At the DEVSIM, from AMSET on HSE06's bands level, Ba$_2$HgSe$_3$ in Pnma shows an I$_{on}$ (n-type FET) of 603 μA/μm.